AlB7As8 in Imm2, #44 / PBE+D3(BJ) / hole conductivity effective mass (directional harmonic mean): 0.699 m_0
hematite (diiron trioxide), biaxial ε∥ = +1.5%, (0001) plane / GGA-PBE (remark: doubtful: the run may have ended in a false, metastable or unconverged electronic or spin state) / hole conductivity effective mass (directional harmonic mean): 1.074 m_0 / highest spin magnetic moment among all atomic sites: 3.627 μ_B [experiment: unstrained Fe2O3 (α, corundum, R-3c): ordered moment = 5 μB (for Fe)]
Ruddlesden–Popper Ti3La2Na2O10, biaxial ε∥ = +4.5%, (001) plane / GGA-PBEsol (remark: doubtful) / hole conductivity effective mass (directional harmonic mean): 1.683 m_0
YLaSiGeO7 in P1, +3.6% biaxial strain in the (010) plane, other dimensions held / GGA-PBE (remark: doubtful) / hole conductivity effective mass (directional harmonic mean): 2.641 m_0
MgGeSn4O6 in P4mm, #99, at 3 gigapascals / rev-vdW-DF2 / hole conductivity effective mass (directional harmonic mean): 1.328 m_0
PdRbCsBr5F in Imm2, #44 / rev-vdW-DF2 (remark: doubtful) / hole conductivity effective mass (directional harmonic mean): 1.044 m_0
K2TaVO6 in Fm-3m / GGA-PBEsol (remark: doubtful) / hole conductivity effective mass (directional harmonic mean): 1.404 m_0
Al8P3As5 in Pm, -2.4% uniaxial strain along [001] / LDA / hole conductivity effective mass (directional harmonic mean): 0.277 m_0 / E(ε) − E(0): 5.327 meV per atom / tension-positive uniaxial stress: -3.309 GPa
BiCuPCl in P3m1, #156 / PBE+D3(BJ) / hole conductivity effective mass (directional harmonic mean): 0.541 m_0
Cd4S2SeTe in Pm, #6 / GGA-PBE / hole conductivity effective mass (directional harmonic mean): 0.195 m_0
SnHf2S3Se3, atomically thin sheet, +1.5% equibiaxial in-plane strain / GGA-PBEsol / hole conductivity effective mass (directional harmonic mean): 0.237 m_0
Sc2CaSnO6 in R3 / GGA-PBE (remark: doubtful) / hole conductivity effective mass (directional harmonic mean): 2.983 m_0
TiHfPbSrO6 in Pmmm, #47, +3% equibiaxial strain in (001), other strain components zero / LDA / hole conductivity effective mass (directional harmonic mean): 0.498 m_0
Nb2AlScO8 in C222, #21, biaxial ε∥ = +1.2%, (010) plane / optB88-vdW (remark: doubtful) / hole conductivity effective mass (directional harmonic mean): 3.394 m_0
YCsOS in Pmm2, #25 / GGA-PBE (remark: doubtful) / hole conductivity effective mass (directional harmonic mean): 0.934 m_0
boron nitride in Fmm2, #42, uniaxial strain ∥ [100]: +2.4% / rVV10 / hole conductivity effective mass (directional harmonic mean): 0.950 m_0 / E(ε) − E(0): 12.66 meV per atom / tension-positive uniaxial stress: 18.59 GPa
1:2 ordered perovskite barium magnesium niobium oxide, uniaxial strain ∥ [0001]: -3.6% / r²SCAN / hole conductivity effective mass (directional harmonic mean): 1.342 m_0 / E(ε) − E(0): 15.30 meV per atom / tension-positive uniaxial stress: -9.752 GPa
AlGa4PAs4 in Cm, #8, biaxial ε∥ = +2.25%, (001) plane / GGA-PBEsol / hole conductivity effective mass (directional harmonic mean): 0.104 m_0 / E(ε) − E(0): 9.193 meV per atom / mean in-plane stress σ∥ (positive = tensile): 2.875 GPa
Al5InAs6 in P3m1, #156, [1-100], [11-20] shear strain component = +3.6% / AM05 / hole conductivity effective mass (directional harmonic mean): 0.248 m_0 / E(ε) − E(0): 4.028 meV per atom / shear stress σs: 1.484 GPa
zinc monoxide in P4_2/mnm, #136, +3% equibiaxial strain in (001), other strain components zero / r²SCAN / hole conductivity effective mass (directional harmonic mean): 0.515 m_0 / E(ε) − E(0): 17.71 meV per atom / mean in-plane stress σ∥ (positive = tensile): 7.282 GPa [experiment: unstrained ZnO (P63mc): hole mass = 0.59 m_e (overall value)]
MoWO6 in P2_1, #4 / GGA-PBEsol (remark: doubtful) / hole conductivity effective mass (directional harmonic mean): 1.650 m_0
Nb2SrBa3O9 in P6_3/mmc, #194 / LAK / hole conductivity effective mass (directional harmonic mean): 2.511 m_0
SnSi2O6 in C2 / r²SCAN (remark: doubtful) / hole conductivity effective mass (directional harmonic mean): 2.977 m_0
wurtzite gallium monoarsenide, under uniaxial strain of -2.25% in the [11-20] direction, other dimensions fixed / LDA / hole conductivity effective mass (directional harmonic mean): 0.090 m_0 / E(ε) − E(0): 5.222 meV per atom / tension-positive uniaxial stress: -3.354 GPa [experiment: unstrained GaAs (F-43m): hole mass = 0.45 m_e (valence band mass)]
hafnium titanate in R-3m, #166 / GGA-PBEsol / hole conductivity effective mass (directional harmonic mean): 0.641 m_0
InAlP2 in R3m, -2% biaxial strain in the (0001) plane / GGA-PBE / hole conductivity effective mass (directional harmonic mean): 0.305 m_0 / E(ε) − E(0): 9.196 meV per atom / mean in-plane stress σ∥ (positive = tensile): -3.214 GPa
ScAlO3 in C2/m, #12 / GGA-PBE (remark: doubtful) / hole conductivity effective mass (directional harmonic mean): 2.203 m_0
GaAlN2 in P3m1, -1.6% biaxial strain in the (0001) plane / GLLB-SC / hole conductivity effective mass (directional harmonic mean): 0.718 m_0
sodium hexafluoroscandate in Fm-3m, #225 / SCAN (remark: doubtful) / hole conductivity effective mass (directional harmonic mean): 3.559 m_0
Bi3Ca6Br2Cl in P31m, #157 / PBE+D3(BJ) (remark: doubtful) / hole conductivity effective mass (directional harmonic mean): 0.651 m_0
ZnSiN2 in R3m / r2SCAN+rVV10 / hole conductivity effective mass (directional harmonic mean): 0.677 m_0
Zn3CdSe2Te2 in Pm, #6, biaxial ε∥ = +1.2%, (001) plane / GGA-PBEsol (remark: doubtful) / hole conductivity effective mass (directional harmonic mean): 0.456 m_0